HSE predicts that oxygen vacancy (V_O) in the vicinity of the SiO2/Si(110) interface (interface 2, depth 4.7 Å into a-SiO2, 2 silicon neighbors) (remark: one site in one model; one charge is only metastable; this method missed its lab check; includes rebonding) has a mass-weighted displacement ΔQ between the charge states (+2/0) of 19.7 amu^½ Å.
rev-vdW-DF2 predicts that a 5-layer stack of BN in Ab Ca Ab Ca Ab stacking (registry given bottom first, anions in caps) (remark: not checked against measurements) has a mean electrostatic potential at layer 2's atoms minus layer 1's (from the bottom) of -102.9 mV, a mean electrostatic potential at layer 3's atoms minus layer 2's (from the bottom) of 131.7 mV, a mean electrostatic potential at layer 4's atoms minus layer 3's (from the bottom) of -131.7 mV and a mean electrostatic potential at layer 5's atoms minus layer 4's (from the bottom) of 102.9 mV.
HSE06 on r2SCAN geometries gives 1/6[11-2](111) slip in AlSb (aluminum antimonide) (space group F-43m, #216) (glide set, electron-doped to 2×10²⁰ e⁻/cm³) (remark: not checked against measurements) a unstable stacking fault energy (relaxed only along the normal) of 1136 mJ/m² and a fault energy after the whole slip (relaxed only along the normal) of 25.2 mJ/m².
PBE0-D3(BJ) gives gaseous Zn(acac)2(NHMe2) (acac: acetylacetonato) a shortest Zn-O distance (centre to ligand) of 1.970 Å, a longest Zn-O distance (centre to ligand) of 2.078 Å, a Zn-N distance (centre to ligand) of 2.112 Å, an intrinsic atomic orbital charge on the central Zn of 1.52 e and a Bader charge on the central Zn of 1.38 e.
r2SCAN + T-matrix and Boltzmann transport gives Ta incorporated on the C sublattice in 3C-silicon carbide (charge state +3, off-site Ta (interstitial–vacancy-like), free-carrier scattering neglected, defect concentration 1×10²⁰ cm⁻³) (remark: this method missed its lab check on dopants that give free carriers; the defect's scattering is probably a little low; may not be converged in the phonon mesh) a reduction of the lattice thermal conductivity at 300 K of 77 % and an added thermal resistivity at 300 K of 6.7 m K/kW.
ωB97M-V//ωB97X-D3(BJ) predicts that gaseous MnH(CO)5 (name: pentacarbonylhydridomanganese) (remark: not checked against measurements) has an adiabatic electron affinity of 0.24 eV.
scalar-relativistic CCSD(T) gives the Cr + Ru system (two neutral atoms in free space) (CM-frame energies, classical scattering off the repulsive wall of the lowest electronic state found) (remark: not checked against measurements; less sure, as one determinant describes the pair poorly) a momentum-transfer cross section (at 100 eV) of 3.58 Å², a momentum-transfer cross section (at 300 eV) of 2.34 Å², a momentum-transfer cross section (at 1000 eV) of 1.35 Å² and a momentum-transfer cross section (at 3000 eV) of 0.709 Å².
HSE predicts that N on O's site next to Si on Ga's site in InGaZnO4 (space group P2/m) (Ga and Zn ordered in rows, charge +1, spin 1/2, on the O site with 2 Ga and 2 Zn at a mean 2.03 Å, about C1 symmetry, nucleus: O with 1 Si at 1.69 Å and 3 In at 2.27 to 2.32 Å, 2.6 Å from the atom with the most spin) has an isotropic ¹⁷O hyperfine coupling a of -9.89 MHz, an axial ¹⁷O hyperfine coupling b (A∥ = a + 2b) of -7.18 MHz, a quadrupole coupling eQVzz/h of ¹⁷O of -2.39 MHz, a field-gradient asymmetry η of 0.30, a net spin on the atom (in its Voronoi cell) of 0.039 electrons and a net s spin on the atom (in its PAW sphere) of 0.001 electrons.